{"formula": "bulk GaSb (F-43m) in which 3.12% of the antimony sites are occupied by selenium (impurity density 5.5×10²⁰ cm⁻³)", "case": "neutral dopant repeated periodically, cell clamped at the dopant-free r2SCAN+rVV10 lattice, SO coupling ignored", "xc": "r2SCAN meta-GGA", "remark": "the same calculation in HSE06 missed its lab check", "theoretical dopant-induced band-gap change ΔEg between host-derived band edges [eV]": -0.066}
{"formula": "crystalline GaAlAs2 (P-4m2) with 3.4×10²⁰ cm⁻³ of Be impurities at 3.12% Al-site occupancy", "case": "ordered alloy, periodic dopants in charge state q = 0, undoped lattice parameters from r2SCAN, w/o SOC", "xc": "LAK on r²SCAN geometries", "remark": "the same calculation in HSE06 missed its lab check", "theoretical dopant-induced band-gap change ΔEg between host-derived band edges [eV]": -0.027}
{"formula": "MgZnO2 (Pmc2₁) with 12.5% Nb substitution for Mg (2.6×10²¹ cm⁻³)", "case": "ordered alloy, periodic dopants in charge state q = 0, undoped lattice parameters from r2SCAN, w/o SOC", "xc": "r2SCAN meta-GGA", "remark": "the same calculation in HSE06 missed its lab check", "theoretical dopant-induced band-gap change ΔEg between host-derived band edges [eV]": 0.019}
{"formula": "P63mc InN containing 2.0×10²¹ cm⁻³ of Si_In substitutional defects (6.25% of In sites)", "case": "neutral dopants in a periodic supercell, undoped r2SCAN lattice parameters, without SOC", "xc": "LAK on r²SCAN geometries", "remark": "the same calculation in HSE06 missed its lab check", "theoretical dopant-induced band-gap change ΔEg between host-derived band edges [eV]": -0.129}